Computed values

β-GaSe by r²SCAN+rVV10 => D_calc 5.02 g cm⁻³, energy above the convex hull of competing phases -90 meV atom⁻¹, cohesive energy (E_coh) 3.54 eV/atom [lab value: density = 5.03 g/cm³ (hexagonal)]
CoRh (space group P4/mmm) by r2SCAN => D_calc 10.55 g cm⁻³, cohesive energy (E_coh) 5.06 eV/atom, DOS at EF 0.80 per eV per atom
CuNiPtS3 (space group P-4m2) by r2SCAN => D_calc 6.66 g cm⁻³, energy above the convex hull of competing phases 37 meV atom⁻¹, cohesive energy (E_coh) 4.26 eV/atom, DOS at EF 0.30 per eV per atom
FeNa3F5 (space group No. 15) by r²SCAN+U => D_calc 3.36 g cm⁻³, energy above the convex hull of competing phases 115 meV atom⁻¹
HgCmF5 (space group No. 194) by r2SCAN => D_calc 9.41 g cm⁻³, energy above the convex hull of competing phases 34 meV atom⁻¹, cohesive energy (E_coh) 4.33 eV/atom
tetragonal KN3 (space group I4/mcm) by r²SCAN+rVV10 => D_calc 2.13 g cm⁻³, cohesive energy (E_coh) 4.07 eV/atom [lab value: density = 2.04 g/cm³ (293 K)]
alpha-NbO5P by r²SCAN+U => D_calc 4.00 g cm⁻³
VCr2O7 (space group No. 4) by r²SCAN+U => D_calc 2.96 g cm⁻³, energy above the convex hull of competing phases 49 meV atom⁻¹
FeLiGe2O6 (space group No. 15) by r²SCAN+U => D_calc 4.63 g cm⁻³, energy above the convex hull of competing phases 12 meV atom⁻¹
FeO2 (space group P-31m) by r²SCAN+U => D_calc 5.00 g cm⁻³, energy above the convex hull of competing phases 214 meV atom⁻¹, DOS at EF 0.28 per eV per atom
Co2BeRb2Se4 (space group No. 134) by r2SCAN => D_calc 4.49 g cm⁻³, cohesive energy (E_coh) 3.60 eV/atom
Sn2Mn2Na3 (space group No. 191) by r2SCAN => D_calc 2.48 g cm⁻³, energy above the convex hull of competing phases 506 meV atom⁻¹, cohesive energy (E_coh) 1.99 eV/atom, DOS at EF 0.28 per eV per atom
elpasolite YLiCs2Br6 by r²SCAN+rVV10 => D_calc 4.24 g cm⁻³, energy above the convex hull of competing phases -16 meV atom⁻¹, cohesive energy (E_coh) 3.74 eV/atom [lab value: YLiCs2Br6 (elpasolite, Fm-3m): density = 4.15 g/cm³ (single crystal, Ce-doped)]
GaVTiC (space group No. 164) by r2SCAN => D_calc 5.92 g cm⁻³, energy above the convex hull of competing phases 9 meV atom⁻¹, cohesive energy (E_coh) 5.66 eV/atom, DOS at EF 0.34 per eV per atom
Ta7Ni6 (space group R-3m) by PBE => D_calc 14.19 g cm⁻³, energy above the convex hull of competing phases 7 meV atom⁻¹, cohesive energy (E_coh) 6.85 eV/atom, DOS at EF 1.04 per eV per atom
LaFeO3 (space group Im-3) by r²SCAN+U => D_calc 6.63 g cm⁻³, energy above the convex hull of competing phases 35 meV atom⁻¹ [lab value: LaFeO3 (orthorhombic perovskite, Pbnm setting, Pnma): density = 6.656 g/cm³ (X-ray density)]